Computed values

With ωB97X-D3(BJ), we obtain for the gas-phase abstraction Pt(CH3)2(cod) + O → Pt(cyclo[CH2CH2CHCHCH2CHCHCH])(CH3)2 + OH (cod: 1,5-cyclooctadiene) a C-H distance (reacting bond in the first reactant) of 1.11 Å, a C-H Mayer bond order (reacting bond in the first reactant) of 0.94, a Hirshfeld charge on the Pt in the first reactant of 0.36 e and a Hirshfeld charge on the C at the reaction site in the first reactant of -0.07 e. Calculations on the gas-phase abstraction by a Br atom from Ru(C4H6)(PhEt) giving Ru(cyclo[C(CHCH3)CHCHCHCHCH])(CH2CHCHCH2) and HBr (PhEt: ethylbenzene) with ωB97X-D3(BJ) yield a C-H distance (reacting bond in the first reactant) of 1.10 Å, a C-H Mayer bond order (reacting bond in the first reactant) of 0.94, a Hirshfeld charge on the Ru in the first reactant of 0.32 e and a Hirshfeld charge on the C at the reaction site in the first reactant of -0.07 e. Calculations on an intermediate of the gas-phase oxidative addition Ir(acac) + CH4 → IrH(acac)(CH3) (singlet, with both the old and the new bonds; acac: acetylacetonate) with ωB97X-D3(BJ) yield a C-H distance (bond that the reaction breaks) of 1.19 Å, a C-H Mayer bond order (bond that the reaction breaks) of 0.69, a Ir-C distance (bond that the reaction forms) of 2.34 Å, a Ir-C Mayer bond order (bond that the reaction forms) of 0.33, a Ir-H distance (bond that the reaction forms) of 1.75 Å and a Ir-H Mayer bond order (bond that the reaction forms) of 0.35. Calculations on the entrance-channel complex of the gas-phase abstraction reaction Ta(N(CH3)2)5 + H -> Ta(CH3NCH2)(N(CH3)2)4 + H2 (spin multiplicity 2) with ωB97X-D3(BJ) yield a C-H distance (bond that the reaction breaks) of 1.10 Å, a C-H Mayer bond order (bond that the reaction breaks) of 0.94, a H-H distance (bond that the reaction forms) of 2.17 Å and a H-H Mayer bond order (bond that the reaction forms) of 0.00. Calculations on the transition state for gas-phase oxidative addition of CH4 to Ru(CH2CHCHCH2)(CO)2 to give RuH(CH2CHCHCH2)(CH3)(CO)2 (step 1 of 2 on the singlet surface) with ωB97X-D3(BJ) yield a C-H distance (bond that the reaction breaks) of 1.10 Å, a C-H Mayer bond order (bond that the reaction breaks) of 0.97, a Ru-C distance (bond that the reaction forms) of 3.64 Å, a Ru-C Mayer bond order (bond that the reaction forms) of 0.03, a Ru-H distance (bond that the reaction forms) of 2.66 Å and a Ru-H Mayer bond order (bond that the reaction forms) of 0.04. With ωB97X-D3(BJ), we obtain for the transition state of the gas-phase oxidative addition Co(CH2CHCH2)(CO)2 + CH4 → CoH(CH2CHCH2)(CH3)(CO)2 (singlet path) a C-H distance (breaking bond) of 1.68 Å, a C-H Mayer bond order (breaking bond) of 0.28, a Co-C distance (forming bond) of 2.05 Å, a Co-C Mayer bond order (forming bond) of 0.75, a Co-H distance (forming bond) of 1.45 Å and a Co-H Mayer bond order (forming bond) of 0.62. With ωB97X-D3(BJ), we obtain for the gas-phase transition structure for abstraction by H from Al(C2H5)3, forming Al(C2H4)(C2H5)2 and H2 (on the doublet potential energy surface) a C-H distance (breaking bond) of 1.30 Å, a C-H Mayer bond order (breaking bond) of 0.54, a H-H distance (forming bond) of 1.12 Å and a H-H Mayer bond order (forming bond) of 0.31. With ωB97X-D3(BJ), we obtain for the reactant complex of the gas-phase abstraction Ta(CH3)3Cl2 + CF3 → Ta(CH2)(CH3)2Cl2 + CHF3 (doublet) a C-H distance (bond that the reaction breaks) of 1.10 Å, a C-H Mayer bond order (bond that the reaction breaks) of 0.94, a C-H distance (bond that the reaction forms) of 3.06 Å and a C-H Mayer bond order (bond that the reaction forms) of 0.00. With ωB97X-D3(BJ), we obtain for the Hf(CH3O)3(HCHO) + HBr abstraction channel of the gas-phase Br + Hf(CH3O)4 reaction a C-H distance (reacting bond in the first reactant) of 1.10 Å, a C-H Mayer bond order (reacting bond in the first reactant) of 0.98, a Hirshfeld charge on the Hf in the first reactant of 0.88 e and a Hirshfeld charge on the C at the reaction site in the first reactant of -0.03 e. Calculations on the transition state of the gas-phase abstraction Cu(P(CH3)3)(acac) + OH → Cu(CH3C(O)CHC(CH2)O)(P(CH3)3) + H2O (doublet path; acac: acetylacetonate) with ωB97X-D3(BJ) yield a C-H distance (breaking bond) of 1.23 Å, a C-H Mayer bond order (breaking bond) of 0.65, a O-H distance (forming bond) of 1.29 Å and a O-H Mayer bond order (forming bond) of 0.40. Calculations on the reactant complex of the gas-phase abstraction Ir(acac)3 + OH → Ir(CH3C(O)CHC(CH2)O)(acac)2 + H2O (doublet; acac: acetylacetonate) with ωB97X-D3(BJ) yield a C-H distance (bond that the reaction breaks) of 1.10 Å, a C-H Mayer bond order (bond that the reaction breaks) of 0.95, a O-H distance (bond that the reaction forms) of 2.97 Å and a O-H Mayer bond order (bond that the reaction forms) of 0.00. Calculations on the gas-phase abstraction Cu(P(CH3)3)(acac) + NH2 → Cu(CH3C(O)CHC(CH2)O)(P(CH3)3) + NH3 (acac: acetylacetonate) with ωB97X-D3(BJ) yield a C-H distance (reacting bond in the first reactant) of 1.10 Å, a C-H Mayer bond order (reacting bond in the first reactant) of 0.96, a Hirshfeld charge on the Cu in the first reactant of 0.29 e and a Hirshfeld charge on the C at the reaction site in the first reactant of -0.12 e.